| Crystal | Symmetry | Method | Calculated energy gap [eV] |
|---|---|---|---|
| triclinic RbCu2SnF8 | P-1 | HSE06 | 0.4 |
| tetragonal ScCo2RuC | P4/mmm | r2SCAN | 0.0 |